First-principles data

Calculations on Ti6CuTe2 in P-62m with GGA-PBEsol (remark: doubtful) yield a resistivity from phonons at 300 K (in the basal plane) of 250.5 μΩ cm, a resistivity from phonons at 300 K (along c) of 22.28 μΩ cm, an electron-phonon coupling constant λ of 0.216 and an electrons' mean free path at 300 K of 4.473 nm. Calculations on Cs2RbZn3H9 in R-3m with GGA-PBEsol yield a formation energy of -0.08 eV per atom. Calculations on TiNb6In in Pm-3 with SevenNet-0 (machine-learned potential) yield a bulk modulus of 157 GPa. With GGA-PBEsol, we obtain for ordered In0.5Ga0.5Bi in I-42d, tetragonal a volume of 34.7 Å³ per atom.